{"formula": "gas-phase dissociative electron attachment e⁻ + LaMe2 → LaMe + CH3⁻", "xc": "r2SCAN-D4//ωB97X-D3(BJ)", "remark": "not checked against measurements", "0 K thermochemical threshold energy [eV]": 2.54}
{"formula": "Zr on Ti's site in amorphous Ti42C17N41", "case": "mean over sites", "xc": "RPBE on r2SCAN geometries", "remark": "not checked against measurements; a learned potential made the glass", "substitution energy with bulk Zr and bulk Ti as reference states [eV]": 0.25}
{"formula": "α-cristobalite SiO2(101) with 4.9 single silanols per nm²", "case": "reaction O-SiHCl2* + NH3 → O-SiHCl(NH2)* + HCl (co-reactant's ligand exchange; following O-H* + SiHCl3 → O-SiHCl2* + HCl; the grafted Si is bonded to one O of the surface), 1.63 nm² cell", "xc": "HSE06-D3(BJ)//r2SCAN+rVV10", "remark": "r2SCAN+rVV10 missed its lab check on barriers", "activation energy with respect to the adsorbed reactant [eV]": 0.48, "ΔE‡ measured from the infinitely separated reactants [eV]": -0.24, "reverse barrier (from the adsorbed state) [eV]": 0.36, "effective energy barrier including the desorption step (largest climb from any state to any later state) [eV]": 0.91}
{"formula": "bare Mo(110)", "case": "surface Mo atom (bonded to 10 Mo, and to N and Sn of the adsorbate; 0.2 Å above the adsorbate-free surface's top heavy atom; one of 3 alike) beside reacted Sn(NMe2)4 (split into C4H12N2Sn (on Mo) and 2 × C2H6N (on Mo)), coverage 0.89 per nm²", "xc": "r2SCAN on r2SCAN+rVV10 geometries", "remark": "other products may be lower", "net Bader charge of the molybdenum atom in the ground state [e]": 0.26, "atoms-in-molecules (AIM) charge on Mo with the core vacancy present and its charge counted [e]": -0.18, "spread of the Mo 3d5/2 initial-state shifts across like atoms (highest minus lowest) [eV]": 0.08}